First-principles data

We ran HSE06 on r²SCAN geometries on an O atom (bonded to 1 In and 3 Zn; 3.69 Å from the defect) at interstitial H (charge +1; as a hydroxyl; nearest metals Zn at 2.4 Å, Zn at 2.6 Å, In at 2.6 Å, In at 2.8 Å and In at 3.0 Å) in amorphous In-Zn mixed oxide with a molar In-to-Zn ratio of 1:1 (remark: such values missed their lab check; a learned potential made the glass) and found that its C_Q (e²qQ/h) of ¹⁷O is -1.87 MHz. We ran HSE06 on r²SCAN geometries on an isolated Al atom dissolved interstitially in an amorphous Si-rich SiN:H dielectric (H atomic fraction 13%) (q = +1 e, Fermi level in mid-gap, arithmetic mean over the global-minimum sites of the cells) (remark: not checked against measurements; the glass is a bond-switching model) and found that its solution energy relative to an isolated Al atom is -3.06 eV. When a substitutional Pb impurity at the La site (Pb_{La}) in hexagonal lanthanum oxide (P3̄m1) is calculated with r²SCAN, the closest lead–oxygen distance, charge state +1 is 2.19 Å, the displacement of Pb from the lattice site in charge state +1 is 0.24 Å, the closest lead–oxygen distance, charge state -1 is 2.41 Å and the displacement of Pb from the lattice site in charge state -1 is 0.04 Å. We ran PBEsol on r²SCAN+rVV10 geometries on a freestanding (110)-oriented cubic fluorite CeO₂ (Fm-3m) film 12 cation layers thick (pristine surface) (remark: not checked against measurements) and found that its E_surf (mean of both faces) is 1.15 J m-2, its energy relative to the bulk cubic (fluorite, Fm-3m) phase is 249.9 meV per cation and its absolute electrostatic potential energy difference between the vacuum regions on either side of the slab is 0.00 eV.